Computed values

O vacancy with added S near the amorphous Al$_2$O$_3$/amorphous InGaZnO$_4$ interface, 0.4 Å from interface 2 on the amorphous Al$_2$O$_3$ side / TASK (remark: one site in one model; the defect moves or rebonds away from this site; includes a wider rearrangement of the stack; an unsure charge correction; its depth differs with its charge; the same calculation in HSE06 missed its lab check) / E$_t$ − E$_v$ (+6/+2), a-InGaZnO$_4$ 0.63 eV
O vacancy with added H and F near the interface of amorphous SiO$_2$ on amorphous InGaZnO$_4$, 1.2 Å from interface 2 on the amorphous InGaZnO$_4$ side / HISS (remark: one site in one model; one charge is only metastable; the glass itself may hold the carrier; the same calculation in HSE06 missed its lab check) / E$_t$ − E$_v$ (+2/+1), a-InGaZnO$_4$ 4.27 eV
defect complex of Al_Ga and F near the interface of amorphous HfO$_2$ on amorphous InGaZnO$_4$, 2.9 Å from interface 1 on the amorphous InGaZnO$_4$ side / TASK (remark: one site in one model; involves a charge at which the stack's own anions bond to each other; its depth differs with its charge; the same calculation in HSE06 missed its lab check) / E$_t$ − E$_v$ (+1/-1), a-InGaZnO$_4$ 0.37 eV